DFT results

When ordered Mg<sub>0.5</sub>Zn<sub>0.5</sub>SnO<sub>3</sub> (space group #6) (under uniaxial strain of +0.5% in the [010] direction) is calculated with rigid-ion Morse (force field), the strain-induced change in total energy is 0.086 meV/atom and the uniaxial stress (tension positive) is 0.519 GPa.
When silver copper selenide (space group #129) (+1.5% [110] uniaxial strain, lateral dimensions fixed) is calculated with GGA-PBEsol, the strain-induced change in total energy is 1.037 meV/atom and the uniaxial stress (tension positive) is 1.420 GPa.
We ran PET-MAD-S 1.6+D3(BJ) (machine-learned potential) on ordered Ge<sub>1.5</sub>Si<sub>1.5</sub>N<sub>4</sub> (space group #174) (under uniaxial strain of -2% in the [11-20] direction) and found that its strain-induced change in total energy is 3.892 meV/atom and its uniaxial stress (tension positive) is -5.387 GPa.
We ran r²SCAN on Ba<sub>3</sub>Ti<sub>2</sub>SnO<sub>9</sub> (space group #65) (+2.4% [100] uniaxial strain, lateral dimensions fixed) and found that its strain-induced change in total energy is 7.435 meV/atom and its uniaxial stress (tension positive) is 7.324 GPa.